DFT results

Cd4ZrCaSb4 (P2/m, #10), -1% biaxial strain in the (001) plane / DFT-PBEsol (remark: doubtful) / electronic DOS in a window of about ±0.2 eV centered on the Fermi energy 0.372 states/eV per atom
MoZrO5 (Pm, #6), +1% biaxial strain in the (010) plane / HSE06@PBE / calculated lowest direct bandgap 3.115 eV